Simulation summary

HSE06 gives Zn2In2RhVO9 (C222_1) a frequency of the strongest Raman line in HSE06 of 856 cm⁻¹, a scattering efficiency of the strongest Raman line above 50 cm⁻¹ in HSE06 of 673.7 10⁻⁹ per cm and steradian, a scattering efficiency of all the Raman lines above 50 cm⁻¹, longitudinal ones aside, in HSE06 of 1529.5 10⁻⁹ per cm and steradian, a share of the strongest Raman line in the spectrum's area, in HSE06 of 44 % and a highest vibration at Γ, without the longitudinal shift, in HSE06 of 856 cm⁻¹.
HSE06+D3 gives SbOF (P212121) a frequency of the strongest Raman line in HSE06 of 433 cm⁻¹, a scattering efficiency of the strongest Raman line above 50 cm⁻¹ in HSE06 of 471.9 10⁻⁹ per cm and steradian, a scattering efficiency of all the Raman lines above 50 cm⁻¹, longitudinal ones aside, in HSE06 of 1278.4 10⁻⁹ per cm and steradian, a share of the strongest Raman line in the spectrum's area, in HSE06 of 37 % and a highest vibration at Γ, without the longitudinal shift, in HSE06 of 787 cm⁻¹.